Simulation summary

formula, space group, case, method, result
InGaSSe, R3m, -, LDA, atomic volume 24.1 Å³/atom
monoclinic IrAl3, "C2/m, monoclinic", lattice parameters set to NiAl3 values, GGA-PBE, electronic density of states near the Fermi level (within about 0.2 eV) 0.355 states/eV per atom